According to HSE06+BSE, MgZnSiO4 in Cm has a reflectance at 589 nm of 9.016 % and a refractive index at 589 nm of 1.858.

According to r²SCAN, Al$_3$Ni$_2$Cr in P4/mmm (remark: not the ground state) has a reflectance at 589 nm of 51.77 %, a refractive index at 589 nm of 2.421, an extinction coefficient at 589 nm of 2.894, a refractive index at 193 nm of 1.976 and an extinction coefficient at 193 nm of 2.277.